DFT results

| compound | space group | theory | average Bader charge of Ag [e] | average Bader charge of S [e] | average Bader charge of F [e] |
|---|---|---|---|---|---|
| Ag3SF6 | Cmc21 | r2SCAN+rVV10 | 0.50 | 2.62 | -0.68 |